Computed values

1. wurtzite ZnO, hydrogen–vacancy defect pair (H_i–V_Zn), charge +1, spin 1, about Cs symmetry, nucleus: Zn with 4 O at 1.94 to 2.01 Å, 2.01 Å from the atom with the most spin, mean of 2 alike, the higher in isotropic coupling's size of 2 such: hybrid DFT (HSE06) (remark: the isotropic part lacks core polarization) ⁶⁷Zn isotropic hyperfine interaction A_iso -9.52 MHz, ⁶⁷Zn anisotropic hyperfine constant b (A∥ = a + 2b) -0.92 MHz